{"compound": "rhombohedral SnBi4As3", "space_group": "R3m, rhombohedral", "method": "r²SCAN, from the Fermi surface", "mean plasma frequency [eV]": 2.71}
{"compound": "tetragonal NiRuSi4", "space_group": "P4/mmm, tetragonal", "method": "r2SCAN", "root-mean-square Fermi velocity [10⁵ m/s]": 6.50, "plasma frequency along a [eV]": 5.54, "plasma frequency along b [eV]": 5.54, "plasma frequency along c [eV]": 4.73}